Relaxed structures from a DFT study of C substituting for Si at the coincidence interface of tetragonal MoSi2(110) with N-terminated WC-type TaN(0001)

They can include metastable forms and reference structures, such as a clean host or a free molecule. Learned potentials proposed many of the starting structures, and made any amorphous part.

A periodic cell (CMo26N36Si51Ta27), relaxed in r2SCAN with the first 30 atoms held:
141
Lattice="9.0347 0 0 4.4959 7.8367 0 0.5034 -0.3891 24.8409" pbc="T T T"
Ta 1.524 0.861 20.766
Ta 4.496 0.863 20.803
Ta 2.999 3.505 20.783
Ta 9.02 3.482 20.843
Ta 4.472 6.081 20.781
Ta 7.511 6.122 20.767
Ta 10.539 6.083 20.791
Ta 7.519 0.87 20.866
Ta 6.007 3.479 20.857
N 9.16 1.657 22.003
N 10.509 4.342 21.984
N 4.483 4.357 21.986
N 7.504 4.51 22
N 12.018 6.946 21.991
N 2.969 1.717 22.114
N 5.902 1.678 22.077
N 5.995 6.963 22.062
N 8.972 6.95 22.118
Mo 2.975 -0.02 23.654
Si 9.589 1.343 23.716
Si 7.448 5.036 23.714
Si 5.285 6.551 23.707
Si 5.327 1.342 23.775
Si 2.987 2.552 23.764
Si 9.707 6.548 23.767
Mo 9.79 3.927 23.936
Mo 7.496 -0.088 23.971
Mo 5.165 3.935 23.969
Si 11.974 5.192 24.121
Si 7.537 2.621 24.21
Si 5.878 7.576 1.19
Si 3.574 1.009 1.255
Si 8.132 0.993 1.309
Mo 10.383 2.331 1.275
Si 3.608 3.633 1.31
Si 5.828 4.97 1.307
Mo 8.11 6.257 1.275
Si 10.364 7.57 1.313
Mo 5.839 2.321 1.351
Si 8.144 3.655 1.413
Si 10.348 4.932 1.356
Mo 12.638 6.258 1.356
Mo 2.482 0.376 3.559
Mo 6.997 0.384 3.584
Si 4.738 1.683 3.596
Si 9.273 1.682 3.567
Si 2.458 2.972 3.557
Si 6.971 2.976 3.597
Mo 4.733 4.289 3.582
Mo 9.25 4.298 3.587
Si 6.998 5.62 3.561
Si 11.526 5.617 3.582
Si 4.716 6.906 3.577
Si 9.222 6.904 3.554
Mo 5.863 2.341 5.849
Mo 10.386 2.33 5.833
Si 8.142 3.649 5.842
Si 3.616 3.652 5.837
Si 5.846 4.945 5.825
Mo 8.12 6.267 5.837
Mo 12.633 6.257 5.841
Si 5.855 7.567 5.832
Si 10.388 7.574 5.845
Si 3.597 1.021 5.855
Si 8.115 1.022 5.872
Si 10.38 4.95 5.86
Si 7.015 5.608 8.039
Mo 2.499 0.373 8.147
Mo 7.04 0.395 8.101
Si 9.261 1.677 8.12
Si 2.463 2.965 8.072
Si 7.008 3.003 8.096
Mo 4.726 4.325 8.083
Mo 9.27 4.3 8.105
Si 9.289 6.915 8.107
Si 4.76 1.716 8.154
Si 11.52 5.634 8.177
Si 4.726 6.915 8.153
Si 5.934 5.052 10.234
C 3.045 0.635 10.299
Mo 10.412 2.235 10.335
Mo 5.884 2.571 10.298
Si 3.481 3.559 10.258
Mo 8.111 6.223 10.276
Si 8.03 1.12 10.414
Si 8.177 3.627 10.362
Si 10.395 4.856 10.406
Mo 12.68 6.178 10.394
Si 4.988 0.338 10.531
Si 5.878 7.505 10.485
Si 4.674 4.315 12.066
Mo 10.628 6.535 12.235
Si 6.421 1.23 12.256
Mo 8.744 -0.042 12.535
Si 8.061 5.681 12.636
Si 10.562 2.6 12.843
N 6.011 1.718 13.85
N 2.84 1.819 13.796
N 9.128 1.787 13.765
N 10.524 4.186 13.754
N 4.524 4.338 13.779
N 7.559 4.449 13.771
N 9.004 6.828 13.755
N 5.891 6.985 13.821
N 11.939 6.932 13.861
Ta 4.449 0.872 14.999
Ta 6.03 3.477 15.024
Ta 1.486 0.811 15.068
Ta 7.548 0.899 15.088
Ta 3.039 3.482 15.057
Ta 8.972 3.508 15.055
Ta 10.51 6.024 15.07
Ta 4.491 6.079 15.05
Ta 7.459 6.131 15.104
N 3.009 1.731 16.514
N 6.005 1.729 16.502
N 9.015 1.734 16.544
N 4.519 4.344 16.503
N 10.513 4.338 16.512
N 7.508 4.357 16.519
N 5.975 6.954 16.549
N 9.009 6.971 16.501
N 12.013 6.97 16.534
Ta 1.493 0.868 17.933
Ta 4.509 0.867 17.921
Ta 3 3.475 17.922
Ta 6.007 3.476 17.932
Ta 9.013 3.477 17.94
Ta 4.487 6.088 17.929
Ta 7.501 6.092 17.938
Ta 10.513 6.094 17.933
Ta 7.513 0.866 17.952
N 3.006 1.75 19.334
N 4.501 4.347 19.325
N 10.519 4.348 19.329
N 5.985 6.958 19.327
N 9.021 6.965 19.338
N 12.017 6.962 19.335
N 6.006 1.738 19.371
N 9.027 1.741 19.356
N 7.509 4.352 19.351

A periodic cell (CMo26N36Si51Ta27), relaxed in r2SCAN with the first 30 atoms held:
141
Lattice="9.0347 0 0 4.4959 7.8367 0 0.5034 -0.3891 24.8409" pbc="T T T"
Ta 1.524 0.861 20.766
Ta 4.496 0.863 20.803
Ta 2.999 3.505 20.783
Ta 9.02 3.482 20.843
Ta 4.472 6.081 20.781
Ta 7.511 6.122 20.767
Ta 10.539 6.083 20.791
Ta 7.519 0.87 20.866
Ta 6.007 3.479 20.857
N 9.16 1.657 22.003
N 10.509 4.342 21.984
N 4.483 4.357 21.986
N 7.504 4.51 22
N 12.018 6.946 21.991
N 2.969 1.717 22.114
N 5.902 1.678 22.077
N 5.995 6.963 22.062
N 8.972 6.95 22.118
Mo 2.975 -0.02 23.654
Si 9.589 1.343 23.716
Si 7.448 5.036 23.714
Si 5.285 6.551 23.707
Si 5.327 1.342 23.775
Si 2.987 2.552 23.764
Si 9.707 6.548 23.767
Mo 9.79 3.927 23.936
Mo 7.496 -0.088 23.971
Mo 5.165 3.935 23.969
Si 11.974 5.192 24.121
Si 7.537 2.621 24.21
Si 3.568 1.005 1.243
Si 5.871 7.571 1.18
Si 8.126 0.987 1.301
Mo 5.833 2.317 1.343
Mo 10.376 2.326 1.265
Si 3.602 3.629 1.3
Si 10.343 4.928 1.349
Si 5.822 4.968 1.3
Mo 8.104 6.252 1.268
Si 10.357 7.565 1.303
Si 8.138 3.652 1.405
Mo 12.633 6.254 1.35
Mo 2.469 0.37 3.546
Si 9.258 1.672 3.541
Si 2.447 2.964 3.535
Si 6.988 5.613 3.546
Si 9.21 6.895 3.544
Mo 6.984 0.375 3.571
Si 4.725 1.674 3.576
Si 6.96 2.968 3.583
Mo 4.723 4.282 3.566
Mo 9.239 4.288 3.574
Si 11.516 5.611 3.565
Si 4.708 6.899 3.567
Si 3.581 1.002 5.824
Si 8.101 1.012 5.83
Mo 5.849 2.321 5.827
Mo 10.359 2.32 5.807
Si 3.602 3.642 5.798
Si 8.114 3.639 5.833
Si 5.84 4.942 5.797
Si 10.357 4.941 5.825
Mo 8.104 6.251 5.817
Mo 12.619 6.254 5.824
Si 5.848 7.559 5.837
Si 10.375 7.563 5.836
Si 2.401 2.915 7.968
Mo 4.722 4.315 8.018
Mo 2.483 0.354 8.107
Mo 7 0.365 8.127
Si 4.726 1.676 8.106
Si 9.246 1.659 8.127
Si 6.967 2.982 8.084
Mo 9.224 4.288 8.066
Si 6.986 5.598 8.076
Si 11.484 5.625 8.106
Si 4.715 6.904 8.15
Si 9.224 6.891 8.08
Si 3.329 3.795 9.918
Mo 10.376 2.325 10.255
Mo 5.809 2.376 10.259
Si 8.111 3.612 10.302
Si 5.865 4.934 10.325
Mo 8.111 6.222 10.318
Si 10.261 7.625 10.318
Mo 12.632 6.163 10.351
Si 3.557 0.888 10.473
Si 8.127 1.139 10.496
Si 10.269 4.794 10.463
Si 5.849 7.479 10.526
C 3.655 2.576 11.249
Si 4.321 4.12 12.093
Si 6.417 1.099 12.281
Mo 10.766 6.271 12.349
Si 8.095 5.733 12.668
Mo 8.883 0.048 12.758
N 6.01 1.696 13.849
N 9.022 1.737 13.818
N 4.521 4.325 13.782
N 7.588 4.474 13.762
N 10.545 4.52 13.828
N 9.05 6.879 13.81
N 5.949 6.99 13.823
N 12.023 6.901 13.928
N 3.031 1.755 13.96
Ta 1.539 0.893 15.027
Ta 4.483 0.857 15.039
Ta 2.976 3.46 14.972
Ta 6.055 3.496 15.011
Ta 9.046 3.499 14.985
Ta 7.525 0.888 15.116
Ta 4.545 6.072 15.065
Ta 7.475 6.134 15.122
Ta 10.503 6.095 15.144
N 9.027 1.736 16.544
N 6.016 1.752 16.524
N 4.521 4.341 16.485
N 10.511 4.346 16.522
N 7.521 4.354 16.507
N 3.008 1.738 16.572
N 5.983 6.973 16.551
N 9.003 6.97 16.555
N 12.047 6.981 16.572
Ta 1.5 0.877 17.934
Ta 4.512 0.878 17.945
Ta 3.001 3.48 17.915
Ta 6.015 3.483 17.927
Ta 9.021 3.481 17.925
Ta 4.499 6.091 17.934
Ta 7.506 6.096 17.945
Ta 7.524 0.878 17.964
Ta 10.522 6.098 17.959
N 3.009 1.758 19.34
N 4.503 4.348 19.325
N 10.523 4.346 19.33
N 5.989 6.963 19.331
N 12.026 6.967 19.345
N 6.011 1.746 19.379
N 9.033 1.746 19.357
N 7.517 4.353 19.35
N 9.023 6.968 19.351

A slab (CMo26N36Si51Ta27), relaxed in r2SCAN with the first 30 atoms held:
141
Lattice="9.0347 0 0 4.4959 7.8367 0 0 0 36.56" pbc="T T F"
Ta 1.524 0.861 13.285
Ta 4.496 0.863 13.322
Ta 2.999 3.505 13.303
Ta 4.472 6.081 13.3
Ta 7.511 6.122 13.287
Ta 10.539 6.083 13.31
Ta 7.519 0.87 13.385
Ta 6.007 3.479 13.376
Ta 9.02 3.482 13.363
N 9.16 1.657 14.522
N 10.509 4.342 14.503
N 4.483 4.357 14.505
N 7.504 4.51 14.52
N 12.018 6.946 14.511
N 2.969 1.717 14.634
N 5.902 1.678 14.597
N 5.995 6.963 14.581
N 8.972 6.95 14.637
Si 9.589 1.343 16.235
Si 7.448 5.036 16.233
Si 5.285 6.551 16.226
Mo 7.471 7.817 16.174
Si 5.327 1.342 16.294
Si 2.987 2.552 16.283
Si 9.707 6.548 16.286
Mo 5.165 3.935 16.488
Mo 9.79 3.927 16.455
Mo 11.992 7.749 16.491
Si 11.974 5.192 16.64
Si 7.537 2.621 16.73
N 6.027 1.749 6.52
N 9.042 1.748 6.514
N 3.018 1.75 6.503
N 4.517 4.361 6.507
N 7.527 4.364 6.513
N 10.538 4.361 6.506
N 6.013 6.973 6.497
N 9.027 6.974 6.504
N 12.038 6.975 6.509
Ta 1.507 0.871 7.495
Ta 4.514 0.873 7.504
Ta 7.528 0.877 7.516
Ta 3.004 3.484 7.493
Ta 6.018 3.485 7.514
Ta 9.023 3.484 7.51
Ta 4.505 6.1 7.492
Ta 7.513 6.101 7.496
Ta 10.524 6.1 7.495
N 3.004 1.74 9.08
N 6.017 1.742 9.1
N 9.018 1.742 9.092
N 4.506 4.349 9.082
N 7.51 4.347 9.091
N 10.519 4.351 9.08
N 5.998 6.965 9.075
N 9.011 6.968 9.081
N 12.021 6.973 9.084
Ta 1.5 0.871 10.449
Ta 2.999 3.482 10.449
Ta 4.496 6.095 10.448
Ta 7.509 6.096 10.45
Ta 4.512 0.871 10.463
Ta 7.522 0.872 10.477
Ta 6.011 3.482 10.474
Ta 9.019 3.482 10.466
Ta 10.52 6.096 10.451
N 5.99 6.96 11.848
N 6.012 1.74 11.904
N 9.031 1.742 11.881
N 3.007 1.754 11.862
N 4.5 4.353 11.856
N 7.516 4.359 11.879
N 10.523 4.353 11.855
N 9.024 6.963 11.864
N 12.022 6.965 11.859
Si 6.376 7.181 18.545
Si 4.074 0.615 18.607
Mo 1.847 1.937 18.629
Mo 8.609 5.862 18.629
Si 8.632 0.598 18.666
Mo 6.338 1.927 18.705
Si 4.108 3.239 18.666
Si 10.848 4.538 18.712
Si 6.327 4.577 18.666
Mo 4.103 5.863 18.712
Si 10.862 7.175 18.667
Si 8.643 3.261 18.77
Si 5.232 1.284 20.941
Si 9.77 1.285 20.919
Si 2.954 2.576 20.907
Si 7.468 2.579 20.947
Mo 5.229 3.891 20.935
Mo 9.746 3.899 20.938
Si 7.492 5.22 20.919
Si 12.021 5.217 20.934
Si 5.213 6.506 20.931
Si 9.715 6.502 20.908
Mo 7.472 7.813 20.909
Mo 11.987 7.821 20.931
Si 4.084 0.619 23.186
Si 8.615 0.62 23.189
Mo 1.839 1.938 23.183
Mo 6.362 1.929 23.188
Si 4.104 3.248 23.186
Si 8.633 3.251 23.2
Si 6.344 4.547 23.19
Si 10.868 4.544 23.212
Mo 4.089 5.861 23.186
Mo 8.611 5.851 23.189
Si 6.355 7.164 23.196
Si 10.873 7.162 23.182
Si 5.222 1.29 25.436
Si 7.477 2.602 25.426
Mo 5.215 3.904 25.409
Mo 7.471 7.805 25.442
Si 0.738 1.285 25.459
Si 2.96 2.577 25.468
Mo 9.752 3.899 25.482
Si 7.496 5.21 25.478
Si 12.004 5.208 25.489
Si 5.224 6.504 25.502
Si 9.73 6.49 25.463
Mo 11.992 7.804 25.45
Si 8.557 0.723 27.626
Mo 6.347 1.995 27.577
Si 4.057 0.638 27.709
Mo 1.806 1.896 27.695
Si 4.135 3.209 27.675
Si 8.553 3.307 27.729
Si 6.329 4.527 27.674
Mo 4.151 5.75 27.7
Mo 8.656 5.862 27.692
Si 10.736 7.314 27.669
Si 10.979 4.431 27.794
Si 6.451 7.085 27.808
Si 7.123 0.809 29.643
Mo 11.227 6.161 29.724
Mo 4.881 7.641 29.692
Si 9.314 4.575 29.822
C 4.051 5.873 29.849
Si 9.671 2.287 29.869

A slab (CMo26N36Si51Ta27), relaxed in r2SCAN with the first 30 atoms held:
141
Lattice="9.0347 0 0 4.4959 7.8367 0 0 0 36.56" pbc="T T F"
Ta 1.524 0.861 13.285
Ta 4.496 0.863 13.322
Ta 2.999 3.505 13.303
Ta 4.472 6.081 13.3
Ta 7.511 6.122 13.287
Ta 10.539 6.083 13.31
Ta 7.519 0.87 13.385
Ta 6.007 3.479 13.376
Ta 9.02 3.482 13.363
N 9.16 1.657 14.522
N 10.509 4.342 14.503
N 4.483 4.357 14.505
N 7.504 4.51 14.52
N 12.018 6.946 14.511
N 2.969 1.717 14.634
N 5.902 1.678 14.597
N 5.995 6.963 14.581
N 8.972 6.95 14.637
Si 9.589 1.343 16.235
Si 7.448 5.036 16.233
Si 5.285 6.551 16.226
Mo 7.471 7.817 16.174
Si 5.327 1.342 16.294
Si 2.987 2.552 16.283
Si 9.707 6.548 16.286
Mo 5.165 3.935 16.488
Mo 9.79 3.927 16.455
Mo 11.992 7.749 16.491
Si 11.974 5.192 16.64
Si 7.537 2.621 16.73
N 6.027 1.749 6.52
N 9.043 1.748 6.514
N 3.018 1.75 6.503
N 4.517 4.361 6.507
N 7.527 4.364 6.513
N 10.538 4.361 6.506
N 6.013 6.973 6.497
N 9.027 6.974 6.504
N 12.038 6.976 6.509
Ta 1.507 0.871 7.495
Ta 4.515 0.873 7.505
Ta 7.528 0.877 7.516
Ta 3.004 3.484 7.493
Ta 6.018 3.485 7.514
Ta 9.023 3.484 7.51
Ta 4.505 6.1 7.492
Ta 7.513 6.101 7.496
Ta 10.524 6.1 7.495
N 3.004 1.74 9.08
N 6.017 1.742 9.1
N 9.018 1.742 9.092
N 4.506 4.349 9.082
N 7.51 4.347 9.091
N 10.519 4.351 9.08
N 5.998 6.965 9.075
N 9.011 6.968 9.081
N 12.021 6.973 9.084
Ta 1.5 0.871 10.449
Ta 2.999 3.482 10.449
Ta 4.496 6.095 10.448
Ta 7.509 6.096 10.45
Ta 4.512 0.871 10.463
Ta 7.522 0.872 10.477
Ta 6.011 3.482 10.474
Ta 9.019 3.482 10.466
Ta 10.52 6.096 10.451
N 5.99 6.96 11.848
N 6.012 1.74 11.904
N 9.031 1.742 11.881
N 3.007 1.754 11.862
N 4.5 4.353 11.856
N 7.516 4.359 11.879
N 10.523 4.353 11.855
N 9.024 6.963 11.864
N 12.022 6.965 11.859
Si 6.377 7.182 18.544
Si 4.074 0.615 18.607
Mo 1.847 1.937 18.631
Mo 8.609 5.863 18.631
Si 8.633 0.598 18.667
Mo 6.339 1.928 18.706
Si 4.108 3.239 18.666
Si 10.848 4.538 18.711
Si 6.327 4.577 18.665
Mo 4.103 5.864 18.712
Si 10.864 7.176 18.668
Si 8.643 3.261 18.77
Si 5.234 1.285 20.945
Si 9.771 1.285 20.922
Si 2.954 2.575 20.908
Si 7.467 2.578 20.949
Mo 5.229 3.891 20.938
Mo 9.746 3.897 20.938
Si 7.491 5.219 20.919
Si 12.021 5.216 20.931
Si 5.216 6.508 20.924
Si 9.716 6.503 20.906
Mo 7.473 7.816 20.913
Mo 11.988 7.821 20.935
Si 4.09 0.625 23.193
Si 8.618 0.625 23.198
Mo 1.84 1.94 23.195
Mo 6.367 1.926 23.198
Si 4.107 3.245 23.181
Si 8.627 3.247 23.195
Si 6.343 4.542 23.203
Si 10.861 4.54 23.207
Mo 4.089 5.865 23.18
Mo 8.613 5.851 23.182
Si 6.36 7.17 23.187
Si 10.876 7.169 23.184
Mo 5.234 3.906 25.408
Si 2.985 5.2 25.408
Si 9.718 6.502 25.438
Mo 7.471 7.809 25.441
Si 5.231 1.315 25.469
Si 9.765 1.29 25.488
Si 2.974 2.573 25.5
Si 7.483 2.6 25.462
Mo 9.746 3.906 25.477
Si 7.496 5.21 25.451
Si 5.23 6.51 25.462
Mo 11.992 7.805 25.472
Mo 6.384 1.979 27.634
Si 11.101 4.377 27.573
Si 6.361 4.514 27.625
Mo 4.137 5.824 27.636
Si 10.723 7.295 27.631
Si 4.073 0.652 27.705
Mo 1.83 1.874 27.696
Mo 8.628 5.873 27.684
Si 8.587 0.737 27.754
Si 6.464 7.116 27.813
Si 8.599 3.252 27.887
Si 4.226 3.171 28.11
C 9.166 4.56 29.207
Mo 10.768 5.839 29.54
Mo 4.66 7.048 29.644
Si 7.026 0.488 29.659
Si 10.461 3.286 29.806
Si 3.857 4.66 29.989

A slab (CMo26N36Si51Ta27), relaxed in r2SCAN with the first 30 atoms held:
141
Lattice="9.0347 0 0 4.4959 7.8367 0 0 0 36.56" pbc="T T F"
Ta 1.524 0.861 13.285
Ta 4.496 0.863 13.322
Ta 2.999 3.505 13.303
Ta 4.472 6.081 13.3
Ta 7.511 6.122 13.287
Ta 10.539 6.083 13.31
Ta 7.519 0.87 13.385
Ta 6.007 3.479 13.376
Ta 9.02 3.482 13.363
N 9.16 1.657 14.522
N 10.509 4.342 14.503
N 4.483 4.357 14.505
N 7.504 4.51 14.52
N 12.018 6.946 14.511
N 2.969 1.717 14.634
N 5.902 1.678 14.597
N 5.995 6.963 14.581
N 8.972 6.95 14.637
Si 9.589 1.343 16.235
Si 7.448 5.036 16.233
Si 5.285 6.551 16.226
Mo 7.471 7.817 16.174
Si 5.327 1.342 16.294
Si 2.987 2.552 16.283
Si 9.707 6.548 16.286
Mo 5.165 3.935 16.488
Mo 9.79 3.927 16.455
Mo 11.992 7.749 16.491
Si 11.974 5.192 16.64
Si 7.537 2.621 16.73
C 12.046 6.732 5.016
N 12.027 7.022 6.185
N 3.013 1.736 6.443
N 5.999 1.708 6.516
N 9.057 1.71 6.51
N 4.479 4.338 6.499
N 10.564 4.336 6.499
N 5.997 6.997 6.487
N 9.03 7.001 6.493
N 7.519 4.346 6.552
Ta 1.513 0.863 7.42
Ta 4.509 0.864 7.435
Ta 3.004 3.467 7.422
Ta 4.589 6.036 7.545
Ta 10.436 6.034 7.547
Ta 7.513 6.057 7.539
Ta 7.528 0.968 7.576
Ta 6.041 3.489 7.558
Ta 8.996 3.491 7.559
N 12.024 6.969 8.976
N 3.004 1.738 9.054
N 6.05 1.769 9.118
N 8.984 1.772 9.113
N 7.511 4.349 9.141
N 4.547 4.365 9.097
N 10.478 4.367 9.097
N 6.006 6.92 9.089
N 9.007 6.925 9.094
Ta 1.496 0.869 10.431
Ta 4.516 0.869 10.445
Ta 2.998 3.486 10.43
Ta 4.494 6.096 10.444
Ta 10.522 6.098 10.447
Ta 7.522 0.873 10.476
Ta 6.012 3.483 10.493
Ta 9.017 3.484 10.486
Ta 7.509 6.095 10.467
N 3.006 1.754 11.849
N 5.986 6.966 11.849
N 6.01 1.735 11.906
N 9.033 1.736 11.884
N 4.492 4.355 11.857
N 7.515 4.359 11.893
N 10.531 4.355 11.857
N 9.028 6.968 11.865
N 12.022 6.964 11.862
Si 6.376 7.183 18.545
Si 4.073 0.616 18.607
Mo 1.847 1.938 18.631
Mo 8.608 5.864 18.632
Si 8.631 0.599 18.668
Mo 6.338 1.929 18.707
Si 4.107 3.24 18.666
Si 10.847 4.54 18.711
Si 6.327 4.578 18.666
Mo 4.102 5.865 18.713
Si 10.862 7.177 18.668
Si 8.643 3.263 18.769
Si 5.231 1.286 20.944
Si 9.768 1.288 20.921
Si 2.953 2.578 20.907
Si 7.466 2.581 20.946
Mo 5.229 3.893 20.939
Mo 9.744 3.901 20.937
Si 7.49 5.222 20.921
Si 12.02 5.219 20.931
Si 5.214 6.51 20.926
Si 9.714 6.505 20.91
Mo 7.471 7.817 20.914
Mo 11.986 7.824 20.938
Si 4.089 0.627 23.19
Si 8.611 0.626 23.199
Mo 1.837 1.946 23.19
Mo 6.361 1.934 23.197
Si 4.106 3.25 23.184
Si 8.623 3.25 23.19
Si 6.345 4.547 23.199
Si 10.858 4.546 23.202
Mo 4.088 5.865 23.184
Mo 8.613 5.852 23.192
Si 6.359 7.172 23.187
Si 10.868 7.169 23.193
Mo 5.217 3.913 25.423
Si 12.013 5.201 25.418
Mo 7.479 7.814 25.432
Si 5.237 1.302 25.464
Si 9.761 1.28 25.46
Si 2.97 2.579 25.477
Si 7.472 2.593 25.456
Mo 9.731 3.902 25.474
Si 7.493 5.218 25.471
Si 5.225 6.514 25.462
Si 9.725 6.516 25.485
Mo 11.999 7.793 25.473
Mo 6.365 2.001 27.58
Si 10.948 4.464 27.582
Si 4.08 0.627 27.712
Si 8.604 0.719 27.738
Mo 1.864 1.879 27.659
Si 6.37 4.559 27.65
Mo 4.094 5.808 27.658
Mo 8.63 5.886 27.709
Si 6.387 7.136 27.744
Si 8.598 3.188 27.815
Si 10.815 7.369 27.794
Si 4.185 3.194 27.858
Mo 10.902 5.783 29.633
Si 2.012 3.269 29.71
Si 8.783 4.416 29.793
Mo 13.003 7.036 29.773
Si 4.153 4.567 30.026

A slab (CMo26N36Si51Ta27), relaxed in r2SCAN with the first 30 atoms held:
141
Lattice="9.0347 0 0 4.4959 7.8367 0 0 0 36.56" pbc="T T F"
Ta 1.524 0.861 13.285
Ta 4.496 0.863 13.322
Ta 2.999 3.505 13.303
Ta 4.472 6.081 13.3
Ta 7.511 6.122 13.287
Ta 10.539 6.083 13.31
Ta 7.519 0.87 13.385
Ta 6.007 3.479 13.376
Ta 9.02 3.482 13.363
N 9.16 1.657 14.522
N 10.509 4.342 14.503
N 4.483 4.357 14.505
N 7.504 4.51 14.52
N 12.018 6.946 14.511
N 2.969 1.717 14.634
N 5.902 1.678 14.597
N 5.995 6.963 14.581
N 8.972 6.95 14.637
Si 9.589 1.343 16.235
Si 7.448 5.036 16.233
Si 5.285 6.551 16.226
Mo 7.471 7.817 16.174
Si 5.327 1.342 16.294
Si 2.987 2.552 16.283
Si 9.707 6.548 16.286
Mo 5.165 3.935 16.488
Mo 9.79 3.927 16.455
Mo 11.992 7.749 16.491
Si 11.974 5.192 16.64
Si 7.537 2.621 16.73
N 6.027 1.749 6.52
N 9.043 1.748 6.514
N 3.018 1.75 6.503
N 4.517 4.361 6.507
N 7.527 4.364 6.513
N 10.538 4.361 6.506
N 6.013 6.973 6.497
N 9.027 6.974 6.504
N 12.038 6.976 6.509
Ta 1.507 0.871 7.495
Ta 4.515 0.873 7.505
Ta 7.528 0.877 7.516
Ta 3.004 3.484 7.493
Ta 6.018 3.485 7.514
Ta 9.023 3.484 7.51
Ta 4.505 6.1 7.492
Ta 7.513 6.101 7.496
Ta 10.524 6.1 7.495
N 3.004 1.74 9.08
N 6.017 1.742 9.1
N 9.018 1.742 9.092
N 4.506 4.349 9.082
N 7.51 4.347 9.091
N 10.519 4.351 9.08
N 5.998 6.965 9.075
N 9.011 6.968 9.081
N 12.021 6.973 9.084
Ta 1.5 0.871 10.449
Ta 2.999 3.482 10.449
Ta 4.496 6.095 10.448
Ta 7.509 6.096 10.45
Ta 4.512 0.871 10.463
Ta 7.522 0.872 10.477
Ta 6.011 3.482 10.474
Ta 9.019 3.482 10.466
Ta 10.52 6.096 10.451
N 5.99 6.96 11.848
N 6.012 1.74 11.904
N 9.031 1.742 11.881
N 3.007 1.754 11.862
N 4.5 4.353 11.856
N 7.516 4.358 11.879
N 10.523 4.353 11.856
N 9.024 6.963 11.864
N 12.022 6.965 11.859
Si 6.377 7.183 18.543
Si 4.073 0.616 18.607
Mo 1.847 1.938 18.634
Mo 8.608 5.864 18.634
Si 8.632 0.599 18.666
Mo 6.339 1.929 18.709
Si 4.108 3.24 18.665
Si 10.847 4.538 18.711
Si 6.326 4.577 18.664
Mo 4.102 5.864 18.715
Si 10.863 7.177 18.666
Si 8.644 3.263 18.769
Si 5.233 1.287 20.945
Si 9.772 1.288 20.921
Si 2.953 2.577 20.907
Si 7.466 2.58 20.947
Mo 5.229 3.893 20.941
Mo 9.744 3.901 20.943
Si 7.49 5.221 20.915
Si 12.021 5.219 20.93
Si 5.215 6.51 20.924
Si 9.714 6.505 20.904
Mo 7.474 7.817 20.919
Mo 11.988 7.824 20.937
Si 4.085 0.626 23.198
Si 8.619 0.627 23.189
Mo 1.839 1.942 23.2
Mo 6.364 1.928 23.204
Si 4.104 3.247 23.183
Si 8.625 3.248 23.195
Si 6.345 4.546 23.189
Si 10.861 4.542 23.206
Mo 4.09 5.867 23.188
Mo 8.61 5.854 23.192
Si 6.359 7.173 23.192
Si 10.874 7.168 23.176
Mo 5.225 3.901 25.407
Si 2.987 5.198 25.424
Si 9.709 6.502 25.429
Si 5.226 1.313 25.467
Si 9.772 1.293 25.471
Si 2.961 2.583 25.503
Si 7.475 2.603 25.468
Mo 9.739 3.903 25.485
Si 7.494 5.216 25.459
Si 5.235 6.51 25.472
Mo 7.462 7.823 25.472
Mo 11.997 7.811 25.464
Mo 6.37 1.953 27.643
Si 6.377 4.527 27.618
Si 10.97 4.521 27.599
Mo 4.162 5.776 27.62
Si 10.707 7.331 27.566
Si 8.57 0.784 27.682
Mo 1.84 1.93 27.743
Mo 8.647 5.88 27.686
Si 4.047 0.652 27.752
Si 4.197 3.233 27.787
Si 8.576 3.263 27.862
Si 6.429 7.09 27.884
C 7.223 0.293 29.142
Mo 10.996 6.084 29.525
Mo 4.512 7.287 29.635
Si 2.177 3.448 29.766
Si 9.011 4.55 29.854
Si 4.084 4.879 30.17
